First-principles data

DFT-r2SCAN gives Ba2SrMg9 (R-3m) a reflection dip wavelength λ_dip of 510 nm and a reflectance at the local minimum of the reflection spectrum of 64 %.
r2SCAN+rVV10 gives Ba6PN2 (C2/m) an atomic volume of 39 Å³ per atom.